First-principles data

CrF2 (space group P21/c), (001) surface, 4.7 Å film | DFT-PBEsol | WF: 4.86 eV
SnIn4 (space group C2/m), (010)-oriented surface, film 3.6 angstroms in thickness | DFT (LDA) | WF: 4.16 eV
frohbergite (FeTe2), (001)-oriented surface, film 5.8 angstroms in thickness | DFT (r2SCAN) (remark: doubtful) | WF: 4.81 eV
BiSrTe2F, neutral Bi_Sr center in a sheet, 20 atoms/cell | DFT-PBEsol (remark: doubtful) | WF: 4.36 eV
WGeSi (space group I4mm), (110) surface, 6.9 Å film | PW91 | WF: 4.34 eV
Y2Sc2Si3 (space group P-6m2), (11-20) surface, 9.4 Å film | DFT (r2SCAN) | WF: 3.75 eV
Bi3AuGa2 (space group P6/mmm), (11-20)-oriented surface, film 8.2 angstroms in thickness | PBE+D3(BJ) | WF: 3.98 eV
HfMoN2 (space group P-6m2), (11-20) surface, 7.4 Å film | DFT-PBEsol | WF: 3.98 eV
SrFe2As2 (space group I4/mmm), (101) surface, 11.3 Å film | DFT-PBE (remark: doubtful) | WF: 4.32 eV
Al2Ga3As3Sb2 (space group I-4m2), (100)-oriented surface, film 6.3 angstroms in thickness | DFT (LDA) | WF: 4.94 eV
TiGeSi (space group Fdd2), (010) surface, 8.6 Å film | RPBE | WF: 3.56 eV
Ta2NbGe3Si3 (space group C2), (001) surface, 20.0 Å film | DFT-PBE | WF: 4.26 eV
Al2La2I (space group P63/mmc), (11-20)-oriented surface, film 8.7 angstroms in thickness | revPBE | WF: 2.81 eV
rock salt SnSe (space group Fm-3m), (110)-oriented surface, film 14.7 angstroms in thickness | DFT-PBEsol | WF: 4.13 eV [experiment: SnSe (Pnma): work function 3.9 eV]
WTaO4 (space group Cmmm), (010)-oriented surface, film 3.6 angstroms in thickness | DFT-PBE | WF: 5.09 eV
B1 TaC, (110)-oriented surface, film 11.0 angstroms in thickness | DFT-PBEsol | WF: 4.16 eV [experiment: TaC (Fm-3m): work function 3.8 eV]